First-principles data

compound  symmetry  system  method  remark  result
AlMe2(OiPr) adsorbed on bare θ-TaN(0001), ending in Ta  -  intact molecule, surface coverage 1.12 nm^-2  r2SCAN+rVV10  the surface is metastable, as it has a lower form; at best metastable, as a reacted form is lower in r2SCAN+rVV10  shortest Al(adsorbate)-Ta(surface) bond length 2.77 Å; shortest C(adsorbate)-Ta(surface) bond length 2.43 Å; shortest H(adsorbate)-Ta(surface) bond length 2.12 Å; shortest O(adsorbate)-Ta(surface) bond length 2.06 Å; largest change in Al-O bond length on adsorption 0.159 Å; largest change in Al-C bond length on adsorption 0.139 Å
NiSi2  #225  solute Ir atoms, chemical potentials bounded by the elemental phases or spontaneous vacancy formation, competing compounds not considered  PBEsol on r2SCAN geometries  the same calculation in r2SCAN missed its lab check; this route is in doubt  equilibrium Ea for Ni-vacancy-assisted diffusion from the ground-state site, Ni-rich 7.40 eV; equilibrium activation energy Q for diffusion via Ni vacancies in the Si-rich limit, measured from its lowest-energy site 5.39 eV
Ga-doped (11-21)[1-100] symmetric tilt GB in hcp Ru  -  one solute per 0.84 nm² of boundary area  r2SCAN meta-GGA  only its sign was checked against measurements; the host has moments that may be an artifact  solute-induced change in the work of separation per solute atom in the Rice-Wang model, solute staying where cleavage leaves it (negative = embrittling) -1.38 eV; areal change in separation energy caused by the solute, with no solute rearrangement to other sites on the fracture surface -0.26 J m⁻²
Zr(C2H5)Cl3(ads) → ZrCl3(ads) + C2H5(ads) on Al-terminated ZrAl3-type ZrAl3(110)  -  -  r2SCAN+rVV10//rev-vdW-DF2  the same calculation in rev-vdW-DF2 missed its lab check  forward activation barrier from the adsorbed reactant 0.67 eV
MoBr4 on Al/Mo(110) at an Al precoverage of 14.3 atoms/nm²  -  slab area 1.12 × 10⁻¹⁴ cm² per cell  rev-vdW-DF2  this method missed its lab check on clean surfaces; it may split as it lands; an adsorbed state may be short-lived; the clean surface was searched harder than the layer  ΔΔE_ads vs. clean surface (positive = weaker binding) 2.61 eV
gas-phase ligand exchange Ni(acac)2 + AlH(CH3)2 → NiH(acac) + Al(acac)(CH3)2  -  acac: acetylacetonate  PW6B95-D3(BJ)//ωB97X-D3(BJ)  not checked against measurements; a ground state's spin is unsure  reaction enthalpy ΔHr (298 K) -88.6 kJ/mol
ZrO2:Ga,V (3.12 and 3.12 cat%, respectively) in the monoclinic P21/c phase  -  zero stress, one Zr30GaVO64 special quasirandom structure (SQS)  r2SCAN+rVV10  not checked against measurements  average high-frequency dielectric constant ε∞ 4.96
isolated phosphorus atom adsorbed on pristine monoclinic HfO2(-111)  -  -  transition-state theory on PBEsol with r2SCAN+rVV10's prefactor  the same calculation in r2SCAN+rVV10 missed its lab check on barriers  single-path hopping rate in the most favorable direction at 25 °C 1.3e-07 s⁻¹; single-path hopping rate in the most favorable direction at 100 °C 0.0011 s⁻¹; single-path hopping rate in the most favorable direction at 250 °C 32 s⁻¹; single-path hopping rate in the most favorable direction at 400 °C 10000 s⁻¹
SiN(CH3)2 adsorbed on the (010) surface of ScSi with mixed Sc/Si termination (lattice parameters c < a < b)  -  -  r2SCAN+rVV10//rev-vdW-DF2  the same calculation in rev-vdW-DF2 missed its lab check  energy of formation from CH4(g), NH3(g), SiH4(g) and H2(g) 0.81 eV
polar orthorhombic (Pca21) HfO2 with N on 3.12% of the anion sites and compensating vacancies on 1.56% of the O sites  -  epitaxially matched to polar-phase (111) at +2% in-plane biaxial strain, oriented to minimize its own energy, Hf32O61N2 cell  HSE06 on r2SCAN+rVV10 geometries  not checked against measurements  calculated VBM–CBM gap (counting any defect levels) 4.8 eV
atomic Cl adsorbed on Ni/Si-terminated NiSi(111) precovered with 8.6 CO per nm²  -  1.16 nm² cell  rev-vdW-DF2  this method missed its lab check on clean surfaces; the surface itself rearranges; the layer rearranges into a higher form than its reference, and a lower one may exist  surface binding energy of the adsorbate, Eb (negative if bound) -3.43 eV; ΔΔE_ads vs. clean surface (positive = weaker binding) 0.41 eV
atomic C on C-precovered Rh(211) (5.6 C/nm²)  -  slab area 1.07 × 10⁻¹⁴ cm² per cell  rev-vdW-DF2  this method missed its lab check on clean surfaces; the layer has a lower arrangement that the search missed  formation energy ΔEf with respect to gaseous CH4 and H2 1.61 eV; ΔΔE_ads vs. clean surface (positive = weaker binding) 0.68 eV
a-In-Ga-O (cation ratio In:Ga = 1:1)  -  O atom (bonded to 1 In and 2 Ga at 1.83 to 2.17 Å), undefected host, quenched structure no. 6  HSE06 on r2SCAN geometries  such values missed their lab check; a learned potential made the glass  electric quadrupole coupling constant C_Q of the O-17 nucleus 3.92 MHz
A-type La2O3  -  beryllium–vacancy defect pair (Be_{La}–V_{La}), minimum-energy geometry along the jump path  r2SCAN meta-GGA  the pair may not be bound; a rival form or path lies close; not checked against measurements  min eig(Pij), elastic dipole tensor, q = -4, EF − E_VBM = 0 (positive for expansion) -4.6 eV; second-largest principal value of the elastic dipole tensor Pij at q = -4 with the Fermi level at the valence band edge (positive sign for expansion) 1.0 eV; highest elastic dipole principal value for the defect with charge -4, Fermi level at the top of the valence band (expansion positive) 8.2 eV
Hf0.5Zr0.5O2:N,F in the polar Pca21 orthorhombic phase, 3.12% N and 3.12% F anion-site substitution  -  unstressed, one Hf16Zr16O60N2F2 special quasi-random structure, single-domain, long axis labelled 1, positive 3 along the polarization relative to the fluorite parent phase  r2SCAN+rVV10  not checked against measurements  elastic tensor component C44 90 GPa; elastic tensor component C55 91 GPa; elastic tensor component C66 129 GPa
diffusion of the pair of substitutional P and a vacancy on Ru sites along the Σ9 (221)[1-10] symmetric tilt grain boundary in CsCl-type RuAl  -  -  r2SCAN meta-GGA  not checked against measurements; the defect's lowest form includes an antisite, and might come apart; a path might leave an antisite behind  [1-10] migration barrier 2.17 eV; [11-4] migration barrier 3.05 eV; excess migration barrier over bulk for the easiest direction -0.30 eV; migration barrier in the easiest direction minus the bulk's, plus the segregation energy -2.96 eV
Nb single atom on defective free-standing 1H-MoTe2 monolayer with one missing Mo atom  -  as-landed position, N_sheet = 62 with PBC  r2SCAN+rVV10  -  E_HOMO vs. vacuum level on the side with the atom -4.67 eV; lowest unoccupied eigenvalue aligned to the electrostatic vacuum potential on the atom's side -4.23 eV
aqueous-phase reaction of two molecules of HF with the low-k SiCOH model cluster Si(OSiH3)2(OH)–CH3 that breaks the Si–C bond  -  3 additional explicit water molecules, 1 M preassociated etchant, associative pathway  PBE0-D3(BJ)/SMD//B3LYP-D4  this method missed its lab check; the change with temperature is unreliable  common logarithm of the transition-state theory (TST) rate per bond per second with 1 molar pre-associated etchant at 80 °C -14.7
gas-phase reaction Ru(acac)2(CO) + C6H5OH → RuH(OC6H5)(acac)2(CO)  -  second reactant: a molecular model of a phenolic hydroxyl; surface modeled: an oxidised carbon mask, or a resist; acac: acetylacetonate  r2SCAN-D4//ωB97X-D3(BJ)  not checked against measurements; a species has a lower, rearranged form; the path may end in a higher isomer of the product; a species is a high-lying triplet, not what would really form  reaction enthalpy ΔHr (298 K) 147.9 kJ/mol
amorphous In-Ga-Zn-O (In:Ga:Zn = 2:1:3)  -  O atom (bonded to 2 In and 2 Zn at 2.04 to 2.20 Å), undefected host, quenched structure no. 5  HSE06 on r2SCAN geometries  such values missed their lab check; a learned potential made the glass  electric quadrupole coupling constant C_Q of the O-17 nucleus -2.96 MHz
monoclinic ZrO2  -  selenium at the oxygen position, O site surrounded by 4 Zr atoms averaging 2.21 Å away, m_tot(q = +4) = 0 μB, m_tot(q = +3) = 1 μB, q = +3 not in its ground-state configuration  DD-r2SCAN  it has rearranged away from the named sites; one charge is never the lowest (negative U); the host also self-traps holes; such values missed their lab check  vertical luminescence energy for valence-band hole capture, initial defect charge +3 0.89 eV; vertical optical transition energy for hole ionization at q = +4 5.02 eV
Ge-Si bond oxidation by H2O2 + F⁻ (aqueous, SiGe cluster model GeH(SiH3)(OH)-SiH3)  -  3 extra explicit H2O, preassociated etchant at 1 mol/L, multistep oxidation  ωB97M-V/SMD//B3LYP-D4  this method missed its lab check; ωB97M-V's barriers for Ge and SiGe are far above those from measured etch rates  Gibbs free energy of activation ΔG‡ at 25 °C for the greatest climb from the reactants or any previously reached minimum 90.1 kJ/mol; common logarithm of the transition-state theory (TST) rate per bond per second with 1 molar pre-associated etchant at 25 °C -3.0
amorphous SiO2 with 4.1 OH per nm²  -  C atom (in C12H33HfN4; bonded to 3 H and N; C-N 1.48 Å) of reacted Hf(NEtMe)4 (turned into C12H33HfN4 (with H from the slab, on O)), coverage 0.69 per nm²  r2SCAN ΔSCF on r2SCAN+rVV10 geometries  not checked against measurements; one small patch, and a learned potential made the glass; the surface is metastable, as it has a lower form; other products may be lower  C 1s CLS referenced to C bonded to 3 H and N in free Hf(NMeEt)4, average of 4 like atoms -0.14 eV; initial-state part of the C 1s shift relative to C bonded to 3 H and N in gaseous Hf(NEtMe)4, a mean over 4 such atoms 0.48 eV; final-state relaxation contribution to the C 1s BE shift with respect to C bonded to 3 H and N in the gas-phase tetrakis(ethylmethylamido)hafnium molecule, averaged over 4 such atoms -0.62 eV
wurtzite AlN(0001) sandwiched between short-circuited Ru(0001) electrodes  -  8 cation planes thick, hcp Ru strained to fit the film, abrupt single-domain model, with 1/3 N added for each outermost cation at its top interface, at the top electrode  r2SCAN+rVV10  this method missed its lab check; includes any change in the interface's bonding  Φn(P away from electrode) − Φn(P toward electrode) -0.47 eV; screening length λ_eff -0.015 Å
O vacancy defect near the interface of an amorphous SiO2 film with a β-Ga2O3(-201) substrate  -  1.2 Å into the β-Ga2O3 from interface 2, at a site bonded to 3 Ga + 1 Si  HSE06 hybrid DFT  one site in one model; not converged with the cell's size; this method missed its lab check  U_eff = E(q+1) + E(q−1) − 2E(q) at q = +1 -1.04 eV
non-crystalline Y2O3  -  one N2 molecule, at one cell's bottleneck, in a ring of 4 Y and 4 O atoms, centred 1.6 Å from the nearest atom of the undisturbed glass, closest contact N to O 2.19 Å  r2SCAN on r2SCAN+rVV10 geometries  not checked against measurements; a learned potential made the glass; bonds of the glass change; the gas is partly an ion, which semilocal DFT favours; a lower path may be missing  Ea for permeation (highest transition state on the easiest route through the glass vs. the free gas) 3.63 eV; diffusion activation energy ED (maximum along the most favourable pathway through the glass, measured from the most stable site) 2.33 eV
a-Ga-Zn-O (cation ratio Ga:Zn = 1:1)  -  H atom (neighbours Ga at 1.59 Å (which has 3 O), Ga at 2.14 Å (2 O); nearest O at 2.64 and 2.78 Å) at an O vacancy holding one H (charge -1; as H on metal; the missing O was bonded to 2 Ga and 1 Zn; nearest metals Ga at 1.8 Å, Ga at 1.8 Å, Zn at 2.4 Å, Zn at 3.0 Å and Zn at 3.3 Å)  HSE06 on r2SCAN geometries  such values missed their lab check, which had only other elements; a learned potential made the glass; metals trap two of the electrons  ²H C_Q 0.079 MHz; quadrupolar asymmetry 0.04
bond cleavage in SiH3N(CH3)2* giving SiH2N(CH3)2* + H* on Si-terminated C54-TiSi2(111) after preadsorption of 10.3 Cl atoms nm⁻²  -  slab area 1.36 × 10⁻¹⁴ cm² per cell  r2SCAN+rVV10//rev-vdW-DF2  the same calculation in rev-vdW-DF2 missed its lab check on clean surfaces' barriers; the layer has a lower arrangement that the search missed; the surface itself rearranges; counts from the reactant's rearranged layer; the top may be too high, as its layer is in a higher form than the reactant's; may include a further rebuilding of the surface; it binds differently on the clean surface  change in transition-state energy from the clean surface, with both energies relative to the gas 2.25 eV
sinoite (Si2N2O)  -  manganese at the silicon position, charge +1, spin 1, about C1 symmetry, nucleus: O with 1 Si at 1.66 Å and 1 Mn at 1.68 Å, 1.68 Å from the atom with the most spin  r2SCAN on HSE06 geometries  -  ¹⁷O quadrupolar coupling constant CQ -4.44 MHz; N↑ − N↓ in the atom's Voronoi cell 0.026 electrons
monoclinic (P21/c) ZrO2 with Al on 6.25% of cation sites and H on 3.12% of anion sites  -  zero stress, one Zr30Al2O62H2 special quasirandom structure (SQS)  DFT-LDA  not checked against measurements  energy above the polar orthorhombic phase (Pca2_1) -28.0 meV per formula unit
MoN  #62  tin at the nitrogen position  r2SCAN meta-GGA  -  Bader charge on Sn -0.14 e; magnetic moment on the Sn atom 0 μ_B; relaxation volume ΔV_rel 19.6 Å^3; minimum Sn-Mo distance 2.44 Å; minimum Sn-N distance 2.86 Å
C(100)-(2×1):H diamond with one H per dimer C  -  etch step (*C)2(*CH)CH + CH3(g) → (*C)2(*CH)C• + CH4(g) (CH3• taking H), simulation box with 1.01 nm² in-plane area  HSE06-D3(BJ)//r2SCAN+rVV10 with a ωB97M-V cluster correction  not checked against measurements  adsorption energy E_ads before reaction (negative = exothermic) -0.11 eV; reaction energy from separated reactants to separated products -0.04 eV; adsorbed product complex energy with respect to the isolated reactants -0.18 eV; energy required to desorb the volatile reaction product 0.14 eV